Simulation summary

crystal & space group & case & functional & remark & formation energy E$_{f}$ [eV] \\
\hline
AlBP$_{2}$ & Pmn2$_{1}$ & neutral aluminum self-interstitial (Al$_\text{i}$), 32-site supercell, all Δμ = 0 relative to the elemental phases & PET-OMat-S (machine-learned potential) & - & 1.7 \\
BaCu$_{3}$S$_{3}$ (barium copper sulfide) & Pm$\bar{3}$n & neutral sulfur self-interstitial (S$_\text{i}$), 28-site supercell, all Δμ = 0 relative to the elemental phases & vdW-DF-C09 & doubtful: it includes the strain energy of another functional's geometry & 0.3 \\
ordered In$_{0.5}$Ga$_{0.5}$S$_{0.75}$Se$_{0.25}$ & R3m & neutral sulfur monovacancy (V$_\text{S}$) (site 2 of 3), 32-site supercell, all Δμ = 0 relative to the elemental phases & HSE06+D3(BJ) & doubtful: it includes the strain energy of another functional's geometry & 2.8 \\
Al$_{3}$O$_{7}$P & R3m & neutral oxygen monovacancy (V$_\text{O}$) (4-fold site), 33-site supercell, all Δμ = 0 relative to the elemental phases & vdW-DF-C09 & - & 5.5 \\